β-Ga2O3 [C2/m], K on Ga's site, octahedral Ga site, charge -2, no free-carrier scattering, 1e20 defects/cm³, 300 K, relaxation-time approximation; r2SCAN + T-matrix and Boltzmann transport (remark: this method missed its lab check on dopants that give free carriers; the defect's scattering is probably a little low); phonon frequency (below which 50% of the heat is carried): 2.0 THz; phonon mean free path (below which 50% of the heat is carried): 76 nm